DFT results

According to DD-RSH-CAM, the Cl_N defect in sinoite (Si₂ON₂) has a dNN(Cl–Si) at q = -2 of 2.54 Å and an off-center displacement of Cl (charge state -2) of 2.27 Å.